Simulation summary

shorted FeCAP made of (001)-oriented Pca21 Hf0.5Zr0.5O2 and (111)-oriented, titanium-terminated TiN electrodes, 8 cation planes thick, ordered alloy, rock-salt TiN strained to the film, abrupt single-domain model, polarization relative to cubic fluorite, Ru in place of the metal of the electrode's first plane at the top interface, polarized toward the top interface; LDA on r2SCAN+rVV10 geometries (remark: not checked against measurements); out-of-plane electric field in the film (negative when opposite to the polarization) 8.2 MV/cm
polar orthorhombic Hf0.5Zr0.5O2(111) thin film (space group Pca2_1) with rhodium (111) top and bottom electrodes shorted together, 6 cation planes thick, ordered alloy, fcc Rh strained to fit the film, abrupt single-domain model, polarization counted from cubic fluorite, with 1/2 O added for each outermost cation at its top interface, polarized away from the top interface; r2SCAN+rVV10 (remark: not checked against measurements); out-of-plane electric field in the film (negative when opposite to the polarization) -2.9 MV/cm
a shorted capacitor of polar (Pca21) Hf0.5Zr0.5O2 (001) between Mo(110) electrodes, 8 cation planes thick, ordered alloy, bcc Mo strained to fit the film, abrupt single-domain model, polarization counted from cubic fluorite, with Zr in place of all the outermost cations at its top interface, polarized toward the top interface; RPBE on r2SCAN+rVV10 geometries (remark: not checked against measurements); out-of-plane electric field in the film (negative when opposite to the polarization) 2.9 MV/cm
shorted FeCAP made of (001)-oriented Pca21 ZrO2 and W(110) electrodes, 8 cation planes thick, bcc W strained to fit the film, abrupt single-domain model, polarization counted from cubic fluorite, with 1/2 O added for each outermost cation at its top interface, polarized toward the top interface; TASK on r2SCAN+rVV10 geometries (remark: not checked against measurements); out-of-plane electric field in the film (negative when opposite to the polarization) -1.6 MV/cm
Mo(110)/w-Al0.67Sc0.33N(0001)/Mo(110) capacitor in short circuit, 8 cation planes thick, ordered alloy with zigzag chains of the rarer cation, bcc Mo strained to fit the film, single domain, with Si in place of all the outermost cations at its top interface, polarized away from the top interface; TASK on r2SCAN+rVV10 geometries (remark: not checked against measurements; an interface reacted); out-of-plane electric field in the film (negative when opposite to the polarization) 2.8 MV/cm
short-circuited MoN/wz-Al0.86Sc0.14N/MoN heterostructure (N-terminated electrodes, all layers (0001)-oriented), 8-cation-layer monodomain film, minority cations ordered in zigzag chains, sharp interfaces, NiAs-structure MoN electrodes strained to the film lattice; PBEsol on r2SCAN+rVV10 geometries (remark: not checked against measurements; an electrode reconstructed; sensitive to spin); out-of-plane electric field in the film (negative when opposite to the polarization) 3.9 MV/cm
polar orthorhombic Hf0.5Zr0.5O2(001) thin film (space group Pca2_1) with nickel (001) top and bottom electrodes shorted together, tFE = 10 cation layers, ordered alloy, Ni (FCC) strained to match the FE, single domain, abrupt metal/FE interfaces, P = 0 for cubic fluorite; PBEsol on r2SCAN+rVV10 geometries (remark: not checked against measurements); out-of-plane electric field in the film (negative when opposite to the polarization) 2.0 MV/cm
capacitor at V = 0 (film: wurtzite Al0.67Sc0.33N (0001), both electrodes: TiN (111) with Ti termination), 8 cation planes thick, ordered alloy with zigzag chains of the rarer cation, rock-salt TiN strained to fit the film, single domain, with Ga in place of all the outermost cations at its top interface, polarized toward the top interface; r2SCAN+rVV10 (remark: not checked against measurements; the electrode is strained by up to 5.6%; an interface reacted); out-of-plane electric field in the film (negative when opposite to the polarization) 0.6 MV/cm
polar orthorhombic Hf0.5Zr0.5O2(111) thin film (space group Pca2_1) with platinum (111) top and bottom electrodes shorted together, 6 cation planes thick, ordered alloy, fcc Pt strained to fit the film, abrupt single-domain model, polarization counted from cubic fluorite, with 1 O removed for each outermost cation at its top interface, polarized away from the top interface; RPBE on r2SCAN+rVV10 geometries (remark: not checked against measurements); out-of-plane electric field in the film (negative when opposite to the polarization) 4.6 MV/cm
WZ AlN(0001) between (0001)-oriented ruthenium plates with no voltage across them, 8 cation planes thick, hcp Ru strained to fit the film, abrupt single-domain model, with 1/3 H added for each outermost cation at its top interface, polarized away from the top interface; PBEsol on r2SCAN+rVV10 geometries (remark: not checked against measurements; sensitive to the k-mesh); out-of-plane electric field in the film (negative when opposite to the polarization) 0.9 MV/cm
shorted ferroelectric capacitor with P4mm PbZr0.5Ti0.5O3(001) meeting the terminal Rh plane of RhAl(001) at both interfaces, 16 cation planes thick, ending in (Zr,Ti)O2 below and PbO above, ordered alloy, CsCl-type RhAl strained to fit the film, abrupt single-domain model, polarized toward the top interface; PBEsol on r2SCAN+rVV10 geometries (remark: not checked against measurements; the electrode is strained by up to 5.2%); out-of-plane electric field in the film (negative when opposite to the polarization) -1.4 MV/cm
a shorted capacitor of tetragonal (P4mm) PbZr0.5Ti0.5O3 (001) between Pd(001) electrodes, 17 cation planes thick, ending in (Zr,Ti)O2, ordered alloy, fcc Pd strained to fit the film, abrupt single-domain model; RPBE on r2SCAN+rVV10 geometries (remark: not checked against measurements; sensitive to spin); out-of-plane electric field in the film (negative when opposite to the polarization) -3.3 MV/cm